Simulation summary

When Mg substituting for Sn in rutile tin(IV) oxide (P4_2/mnm) (charge -2) is calculated with DFT-r2SCAN (remark: such values missed their lab check, which had only other elements), the initial-state contribution to the Sn 3d XPS binding-energy shift from the pristine crystal, averaged over 2 atoms 3.1 Å from the defect centre is -0.96 eV and the initial-state contribution to the Sn 3d XPS binding-energy shift from the pristine crystal, averaged over 3 atoms 3.7 Å from the defect centre is -0.74 eV.